{"compound": "substitutional Mn on the Ir site at the Σ3 (112)[1-10] symmetric tilt grain boundary of CsCl-type IrAl", "system": "1 solute atom per 0.88 nm²", "method": "GGA-PBEsol", "remark": "not checked against measurements", "segregation energy at the most stable site, relative to a substitutional site in bulk IrAl (negative = favorable segregation) [eV]": 0.84}